[DFT-r2SCAN] ZnBi2O4 (space group P42/mbc): electrons per atom (filled shells, Bi 6s) = 1.6, band centre from the valence band top (filled shells, Bi 6s) = -8.45 eV, electrons per atom (filled shells, Bi 6p) = 1.5, band centre from the valence band top (filled shells, Bi 6p) = -3.31 eV, electrons per atom (filled shells, Zn 3d) = 9.9, band centre from the valence band top (filled shells, Zn 3d) = -4.04 eV